Calculated properties

1. chalcopyrite BeGeAs2, point defect v_Be: r2SCAN with HSE06 band edges (remark: further charges may be stable) transition level above valence band (-1/-2) 0.59 eV, transition level below conduction band (-1/-2) 0.71 eV
2. bixbyite In2O3 (Ia-3), interstitial P: r2SCAN with HSE06 band edges (remark: further charges may be stable) zero phonon line (hole capture at charge +3) 1.90 eV, relaxation energy (hole capture at charge +3) 2.14 eV
3. Cd4ZnO5 (R3m), (11-20) surface, ending in Cd4ZnO5 over Cd4ZnO5: DFT (r2SCAN) outer atoms move out from slab middle (Zn) -0.74 Å
4. tetragonal lead tellurite (110) surface, outermost layer half a plane of Pb2Te2, subsurface 2 O, from the bulk band edges: DFT (r2SCAN) electron affinity 2.79 eV
5. Heusler ScPd2Al (Fm-3m), (111) surface, ending in half a plane of Pd over Sc: DFT (r2SCAN) work function 3.47 eV
6. tetradymite-type Sb2Te2Se, point defect v_Te: r2SCAN+rVV10 with HSE06 band edges (remark: further charges may be stable) transition level above valence band (+2/0) 0.17 eV, transition level below conduction band (+2/0) 0.17 eV
7. MgTi2O2(PO4)2 (#14), point defect Ti_i: r2SCAN with HSE06 band edges (remark: further charges may be stable) unpaired electrons (charge +4) 0.00, unpaired electrons (charge +3) 1, unpaired electrons (charge +2) 0.00
8. W10O29 (001) surface (#10), outermost layer O, subsurface O, WO, O, O, W, O and O: DFT (r2SCAN) outer atoms move out from slab middle (O) -0.03 Å
9. TiNiIrPt (010) surface (#47), outermost layer NiIr, subsurface TiPt: DFT (r2SCAN) work function 4.73 eV
10. MgAl2O4 (magnesium aluminum oxide) (#63), point defect Cl_O, 4c site (0, 0.45, 0.25), most favorable growth conditions for this defect: r2SCAN with HSE06 band edges (remark: further charges may be stable) formation energy with Fermi level in mid gap 2.69 eV
11. Ba4HfTi3O12 (I4mm), (110) surface, ending in half a plane of O over Ba2HfTiO2, from the bulk band edges: DFT (r2SCAN) electron affinity 4.35 eV
12. BaBi2B4O10 (#14), point defect Sn_Bi, Wyckoff 4e, x = 0.27, y = 0.65, z = 0.63: DD-RSH-CAM transition level above valence band (+1/0) 2.87 eV, transition level below conduction band (+1/0) 3.01 eV, transition level above valence band (0/-1) 3.11 eV, transition level below conduction band (0/-1) 2.77 eV